Cr incorporated on the Mo sublattice (CrMo) (15-fold site) in Mo4Ni3 (Cmmm) (substituted fraction x = 1/16) was studied in r2SCAN+rVV10 (remark: doubtful: it includes the strain energy of another functional's geometry), where its ΔE_sub equals 0.19 eV. Ge substituting for Al (next to 8 Al and 4 V) in VAl2 (Fddd) (1 in 32) was studied in DFT-PBEsol (remark: doubtful: it relaxed to a cell whose proportions differ from the given one's by over 8%), where its ΔE_sub equals 0.22 eV. Ti incorporated on the Co sublattice (TiCo) in Co3Si (P63/mmc) (substituted fraction x = 1/18) was studied in TM (remark: doubtful: it includes the strain energy of another functional's geometry), where its ΔE_sub equals -0.69 eV. Within DFT-r2SCAN, Sb incorporated on the Cd sublattice (SbCd) in K2BaCd2Te4 (P-1) (substituted fraction x = 1/6) is found to have a ΔE_sub of 2.02 eV. Pb incorporated on the Si sublattice (PbSi) in Sr5Ge2Si (I4/mcm) (substituted fraction x = 1/4) was studied in DFT-PBEsol (remark: doubtful: it relaxed to a cell whose proportions differ from the given one's by over 8%), where its ΔE_sub equals -0.79 eV. Within DFT-r2SCAN, Ni incorporated on the Pd sublattice (NiPd) in PtPdSi (Pnma) (substituted fraction x = 1/8) is found to have a ΔE_sub of 0.77 eV. Ga incorporated on the Al sublattice (GaAl) (site 1 of 2) in MgFeRh4Al2 (P4/mmm) (substituted fraction x = 1/8) was studied in DFT-PBEsol, where its ΔE_sub equals 0.63 eV. Cu incorporated on the Pd sublattice (CuPd) (next to 4 Co, 5 Ni and 3 Pd) in Co2Pd3Ni3 (Cm) (substituted fraction x = 1/9) was studied in PET-OMat-S (machine-learned potential), where its ΔE_sub equals 0.08 eV.